First-principles data

MeSH adsorbed on bare Mo(110), molecularly adsorbed at 0.89 per nm²
functional: r2SCAN+rVV10
remark: at best metastable, as a reacted form is lower in r2SCAN+rVV10
shortest S_ads–Mo_surf bond distance: 2.43 Å
largest Δd(S-H) on adsorption: 0.019 Å
largest Δd(S-C) on adsorption: 0.014 Å
largest Δd(C-H) on adsorption: 0.004 Å